Compound, Symmetry, Theory, Computed E_gap [eV]
Cd₃Te₂Se, "Cc, no. 9", HSE06 hybrid DFT, 1.47